First-principles data

## Li2BaCaP2 (P-3m1)
LDA results
remark: without LO-TO splitting
top zone-centre optical mode: 427 cm^-1

## PtGe (P3m1), on the lattice of SnGe
r2SCAN results
remark: without LO-TO splitting
top zone-centre optical mode: 176 cm^-1

## MoRuNiAl (F-43m)
HSE06 results
remark: doubtful; without LO-TO splitting
top zone-centre optical mode: 304 cm^-1

## LiCuSc2S4 (I-42m)
HSE06 results
remark: without LO-TO splitting
top zone-centre optical mode: 348 cm^-1

## ScInTe2 (P63/mmc)
HSE03 results
remark: without LO-TO splitting
top zone-centre optical mode: 256 cm^-1

## Nb2WAl3 (R-3m)
PBEsol results
remark: without LO-TO splitting
top zone-centre optical mode: 554 cm^-1

## MgHfIrAl (F-43m)
SevenNet-0 (machine-learned potential) results
remark: without LO-TO splitting
top zone-centre optical mode: 259 cm^-1

## RbAgS (P-6m2)
r2SCAN results
remark: without LO-TO splitting
top zone-centre optical mode: 194 cm^-1

## ZnSnCl6 (R-3), fixed CdSnCl6 cell
HSE06 results
remark: without LO-TO splitting
top zone-centre optical mode: 304 cm^-1

## Cd4Hg2STe5 (P3m1), +2% biaxial strain in the (0001) plane
r2SCAN results
remark: without LO-TO splitting
top zone-centre optical mode: 262 cm^-1

## GeInSbSe (P3m1), fixed GeGaSbSe cell
SevenNet-l3i5+D3(BJ) (machine-learned potential) results
remark: without LO-TO splitting
top zone-centre optical mode: 258 cm^-1

## Al3B2N5 (R3m)
r2SCAN results
remark: without LO-TO splitting
top zone-centre optical mode: 1188 cm^-1

## BaSrB2O5 (P1)
PBEsol results
remark: without LO-TO splitting
top zone-centre optical mode: 1346 cm^-1

## In2Ga3P4Sb (R3m), biaxially strained by +0.8% in the (0001) plane
SOGGA results
remark: without LO-TO splitting
top zone-centre optical mode: 361 cm^-1

## Sr2Sb2O5 (C2/m)
N12 results
remark: without LO-TO splitting
top zone-centre optical mode: 653 cm^-1

## La2CdCuSi2 (P-6m2)
PET-OMat-S (machine-learned potential) results
remark: without LO-TO splitting
top zone-centre optical mode: 319 cm^-1